First-principles data

With HSE06, we obtain for BaSr3O4 [Pm-3m] a calculated least direct gap of 3.91 eV, a calculated band gap with spin-orbit coupling of 3.79 eV, a density of 5.29 g/cm³ and an energy above competing phases of 40 meV/atom.